| crystal | system | theory | shortest tungsten–molybdenum distance, from the molecule to the surface [Å] | shortest chlorine–molybdenum distance, from the molecule to the surface [Å] | max. Δd/d0 of the molecule's W-Cl bonds on adsorption [%] | sum of the Bader net atomic charges over the adsorbed molecule [e] |
|---|---|---|---|---|---|---|
| bare Mo(110) | WCl5 adsorbed, 1.12 nm² cell | r²SCAN+rVV10 | 2.59 | 2.42 | 14 | -1.69 |